Mo3TiS2Te6 (P3m1), 1.5 GPa by rev-vdW-DF2 => cell volume per atom 22.9 Å³ per atom
HfZrTaSe6 (P3m1), +1% biaxial strain in the (0001) plane by rev-vdW-DF2 => cell volume per atom 24.2 Å³ per atom